Computed values

| compound | space group | system | method | barrier for electrons from silicon by DD-RSH-CAM [eV] | barrier for holes from silicon by DD-RSH-CAM [eV] | limiting barrier from silicon by DD-RSH-CAM [eV] |
|---|---|---|---|---|---|---|
| BaSrHf2O6 | Imm2 | (010) surface, against: Si | band alignment in DD-RSH-CAM (as a correction to r2SCAN) | 4.67 | 0.99 | 0.99 |